According to harmonic transition-state theory on optB88-vdW//rev-vdW-DF2, the reaction Ir(MeCp)(cod)* → Ir(cyclo[C(CH2)CHCHCHCH])(cod)* + H* on Ir(211) precovered with 1.1 (MeCp) per nm² (1.82 nm² cell, cod: 1,5-cyclooctadiene) (remark: the same calculation in rev-vdW-DF2 missed its lab check on clean surfaces' barriers; may be too fast, as any rise to the separated fragments isn't counted) has a log10 of the reaction probability per collision from the gas (300 °C, if the layer doesn't block it) of 0.0.

At the r2SCAN ΔSCF on r2SCAN+rVV10 geometries level, a C atom (bonded to H and 2 C; C-C 1.38 to 1.48 Å) of intact adsorbed Pt(MeCp)Me3 on bare Ge(100), with buckled dimers (p(2×2)) (coverage 0.78 per nm²) (remark: not checked against measurements; partly dissociated, with a bond stretched by over 18%; at best metastable, as a reacted form is lower; less sure, as electrons probably drifted into a level that the hole pulls down) shows a core-level C 1s binding-energy shift (relative to C bonded to H, 2 C and Pt in gaseous Pt(MeCp)Me3, 1.41, 1.43 and 2.33 Å from its heavy neighbours) of -1.03 eV and a final-state (screening) part of the C 1s shift (relative to C bonded to H, 2 C and Pt in gaseous Pt(MeCp)Me3, 1.41, 1.43 and 2.33 Å from its heavy neighbours) of -1.97 eV.

At the r2SCAN+rVV10 level, the etch step (*O)3Si(OH) + HF(g) + NH3(g) → (*O)2SiF(OH) + *OH + NH3(g) (HF breaking the Si-O back bond, with NH3 as the proton's relay) on amorphous SiO2 with 1.4 free OH per nm² (at the Si that starts bonded to O at 1.62, O at 1.63, O at 1.65 and O at 1.66 Å, whose 1.66 Å bond breaks, 1.45 nm² cell) (remark: one patch of a glass that a learned potential made; one site of one small amorphous model; the saddle covers only a later part of the step; the saddle may be that of another motion; the surface is metastable, as it has a lower form; so low a frequency is only rough) shows a lower bound on the transition state's imaginary frequency of 85 cm-1.

According to r2SCAN+rVV10, the etch step F2(g) → F (on a further H) + F (on a further N), with the surface's N-H parted, which frees HF (the first reaction of F2 near the Si-N back bond of (*N)3SiF) on amorphous Si₃N₄ with 4.3 × 10¹⁴ F/cm² and 4.3 × 10¹⁴ NH/cm² (near the site: one N that starts bonded to Si at 1.74, Si at 1.77 and Si at 1.79 Å, 1.16 nm² cell) (remark: its edge-sharing tetrahedra may be unusually reactive; one patch of a glass that a learned potential made; one site of one small amorphous model; the surface is metastable, as it has a lower form) has a change in the cell's outward dipole (with the products adsorbed, from the surface before the step) of -0.49 e Å.